First-principles data

1. CsZr2Ti3NbO13 [P21/m]: HSE06 formation energy from the elements -3.1 eV atom⁻¹
2. Li₃LuAt₆ [C2]: r²SCAN+rVV10 formation energy from the elements -1.2 eV atom⁻¹
3. Li15Mg9Pd11AgSn12 [P3m1]: r²SCAN+rVV10 formation energy from the elements -0.6 eV atom⁻¹
4. Li₁₂Ca₂La₂Te₃ [P4/nmm]: PBEsol formation energy from the elements -0.5 eV atom⁻¹
5. FeCo₆Ni [Fm3̄m]: r²SCAN formation energy from the elements 0.0 eV atom⁻¹
6. ZrGeO₄ (zirconium germanate) [I4₁/amd]: HSE06 formation energy from the elements -2.7 eV atom⁻¹
7. Mo₂SiSe₄S₂ [P3̄m1]: r²SCAN+rVV10 formation energy from the elements -0.7 eV atom⁻¹
8. K₅Na₂Ca₂Te₃ [P3̄m1]: r²SCAN+rVV10 formation energy from the elements -0.8 eV atom⁻¹